Simulation summary

Mg₁₅NiO₁₆ (space group R3̄m) (temperature: 300) was studied in r²SCAN+U (remark: without scattering by spins), where its directionally averaged isotopically pure lattice thermal conductivity κ_lat at 300 K from the Boltzmann transport equation with r²SCAN+U equals 30.79 W m⁻¹ K⁻¹.
Within r²SCAN+U, Mg₁₇CoO₁₈ (space group P3̄m1) (temperature: 300) (remark: without scattering by spins) is found to have a directionally averaged isotopically pure lattice thermal conductivity κ_lat at 300 K from the Boltzmann transport equation with r²SCAN+U of 31.56 W m⁻¹ K⁻¹.